First-principles data

| Crystal | Space group | System | Functional | Result |
|---|---|---|---|---|
| phenanthrene (C14H10) | - | at a pressure of 2 GPa | HSE06+BSE | electron–hole binding energy of the lowest direct excitonic state 0.855 eV |
| Sn2SeSO10 | C2 | at 3 GPa | HSE06+BSE | electron–hole binding energy of the lowest direct excitonic state 0.908 eV; refractive index at 589 nm including excitonic effects 1.823 |